Formula, Case, Functional, Remark, "Mean initial-state O 1s core-level shift (CLS) of the 8 sites with 2 Ga and 1 Zn nearest neighbours, relative to the mean binding energy of all O sites [eV]", "Mean initial-state O 1s core-level shift (CLS) of the 3 sites with 1 Ga and 2 Zn nearest neighbours, relative to the mean binding energy of all O sites [eV]", "Mean initial-state O 1s core-level shift (CLS) of the 5 sites with 1 Ga and 3 Zn nearest neighbours, relative to the mean binding energy of all O sites [eV]", "Mean initial-state O 1s core-level shift (CLS) of the 9 sites with 2 In and 1 Ga nearest neighbours, relative to the mean binding energy of all O sites [eV]", "Mean initial-state O 1s core-level shift (CLS) of the 3 sites with 2 In and 2 Ga nearest neighbours, relative to the mean binding energy of all O sites [eV]", "avg. O 1s ΔBE vs. overall mean (initial state, 11 sites bonded to 2 In + 1 Ga + 1 Zn) [eV]"
melt-quenched amorphous InGaZnO4 (quench rate 270 K/ps), "96 O atoms, defect-free quenched configuration #3", r2SCAN meta-GGA, not checked against measurements; a learned potential made the glass, 0.07, -0.38, 0.06, -0.07, 0.33, 0.00